Crystal, Symmetry, Case, Method, Remark, Result
Sn₆I₅Cl₇, Pmn2₁, -, rev-vdW-DF2, -, ΔEf -0.92 eV atom⁻¹
Ru₂Ta₃, R3̄m, -, DFT (PBEsol), -, modulus of rigidity (G) 90 GPa; tensile modulus 241 GPa
GeSiO4, Cmmm, "temperature: 300, grain: 20, mass of: Si, mass: 72.6", "Boltzmann equation in r²SCAN, with Si's mass set to 72.6", -, "wave-like tunneling fraction of the lattice thermal conductivity at room temperature from the Boltzmann transport equation in r2SCAN with the mass of one element altered 0.63 %; Γ_4ph/Γ_total of heat-carrying phonons at room temperature (r2SCAN, BTE, mass of one element changed) 2.3 %; Λ50 at room temperature (phonon BTE, r2SCAN, mass of one element changed) 68.4 nm; a-axis lattice thermal conductivity κ_lat at room temperature with mass substitution on one element (r2SCAN, phonon BTE) 37.90 W/(m·K); κl,b (300 K, BTE, r2SCAN, mass substitution on one element) 45.05 W/(m·K); κL along c at room temperature (r2SCAN BTE, mass of one atomic species changed) 63.92 W/(m·K)"
NiBiPb₆TlSi₆O₂₁, R3c, temperature: 300, Boltzmann equation in r²SCAN, without scattering by spins, "average lattice thermal conductivity at room temperature from the Boltzmann transport equation with r2SCAN 0.71 W/(m·K); smallest eigenvalue of the κL tensor at room temperature (r2SCAN-BTE) 0.61 W/(m·K); κL,max/κL,min at room temperature (r2SCAN, BTE) 1.48"